La<sub>2</sub>Cr<sub>2</sub>CSi<sub>2</sub> (space group I4/mmm, no. 139) by DFT-r2SCAN => DOS near E<sub>F</sub> (about ±0.2 eV) 0.679 states/eV per atom
PdAu<sub>6</sub>In (space group I4/mmm, no. 139) by LDA (VWN) => DOS near E<sub>F</sub> (about ±0.2 eV) 0.307 states/eV per atom
Ga<sub>2</sub>Al<sub>2</sub>BAs<sub>5</sub> (space group R3m, no. 160), -3.6% uniaxial strain along [0001] by DFT-r2SCAN => total energy per atom referenced to zero strain 14.28 meV per atom, longitudinal stress in uniaxial tension (+) or compression (−) -6.005 GPa
Ni<sub>2</sub>In (space group Fd-3m, no. 227) by M06-SX (remark: doubtful: it includes the strain energy of another functional's geometry) => total-energy difference E − E_P63/mmc 96.58 meV per atom
Au<sub>2</sub>SnSb (space group P4/mmm, no. 123), -1.6% uniaxial strain along [110] by DFT-r2SCAN => a-axis lattice constant 3.999 angstrom, unit cell dimension c 5.725 angstrom, density 11.51 g/cm³, mean NN distance 2.802 angstrom, shortest Sn nearest-neighbour distance 2.802 angstrom, longest Sn–neighbour distance in the first coordination sphere 2.862 angstrom
Pt3Cu4 (space group R3m) by DFT-r2SCAN => DOS near E<sub>F</sub> (about ±0.2 eV) 0.450 states/eV per atom
InGaSSe, sheet by WC => E<sub>vac</sub> − E<sub>CBM</sub> 3.64 eV
HgB<sub>2</sub>C<sub>8</sub>N<sub>8</sub> (space group P-3m1, no. 164), at 0.5 GPa by r2SCAN+rVV10 (remark: doubtful) => hole effective mass m<sub>h</sub>* harmonically averaged over directions 3.764 mₑ